Simulation summary

r²SCAN+rVV10, against HSE06's band edges gives the Tl_Cd defect in Cd3BeSe4 (cadmium beryllium selenide) (P-43m) a defect's donor level, below the conduction-band bottom of 0.68 eV and a defect's deepest level, from the nearer band edge of 0.68 eV.
r²SCAN, against HSE06's band edges predicts that Sb on S's site in AgBS2 (I-42d) has a defect's donor level, below the conduction-band bottom of 2.29 eV, a defect's acceptor level, above the valence-band top of 1.62 eV and a defect's deepest level, from the nearer band edge of 1.39 eV.
a hydrogen-like model (on r²SCAN's band mass) gives the S_N defect in cubic zirconium(IV) nitride (remark: a hydrogen-like estimate) a defect's donor level, below the conduction-band bottom of 0.00 eV and a defect's deepest level, from the nearer band edge of 0.00 eV.
r²SCAN, against HSE06's band edges predicts that the Ru_Ta defect in M'-yttrium tantalate (P2/c) has a defect's donor level, below the conduction-band bottom of 3.90 eV, a defect's acceptor level, above the valence-band top of 3.22 eV, a defect's deepest level, from the nearer band edge of 2.45 eV, a peak of the defect's emission of 2.46 eV and a defect's classical barrier to capture of 1.98 eV.
r²SCAN, against HSE06's band edges predicts that the Cu_Ni defect in NiSi64 (nickel silicide) (R-3m) has a defect's donor level, below the conduction-band bottom of 0.12 eV and a defect's deepest level, from the nearer band edge of 0.12 eV.
r²SCAN, against HSE06's band edges gives the Sn_As defect in Cd2Ge2AsP3 (C2) a defect's donor level, below the conduction-band bottom of 1.24 eV, a defect's acceptor level, above the valence-band top of 0.71 eV and a defect's deepest level, from the nearer band edge of 0.63 eV.
r²SCAN, against HSE06's band edges gives Mn on Mg's site in MgCrO4 (Cmcm) a defect's donor level, below the conduction-band bottom of 1.75 eV and a defect's deepest level, from the nearer band edge of 1.75 eV.
r²SCAN, against HSE06's band edges predicts that the Sc_Si defect in zinc-blende GeSi (F-43m) has a defect's donor level, below the conduction-band bottom of 0.91 eV, a defect's acceptor level, above the valence-band top of 0.73 eV and a defect's deepest level, from the nearer band edge of 0.36 eV.